Computed values

1. B1 Ga7 N8 [Cm, no. 8], 600 K: r²SCAN wavenumber below which vibrational modes carry 50% of the heat current 93 cm-1, wavenumber below which vibrational modes carry 90% of the heat current 197 cm-1
2. O3 Sn1 Zr1 [R-3, no. 148], 300 K: r²SCAN+rVV10 wavenumber below which vibrational modes carry 50% of the heat current 39 cm-1, wavenumber below which vibrational modes carry 90% of the heat current 99 cm-1